Calculated properties

formula & symmetry & system & theory & calculated lowest direct bandgap [eV] & experimental value \\
\hline
zinc-blende BeSe & #216 & +1% biaxial strain in the (001) plane & MGGAC & 6.069 & unstrained BeSe (zincblende, F-43m): smallest direct gap 5.5 eV (direct gap at zone centre) \\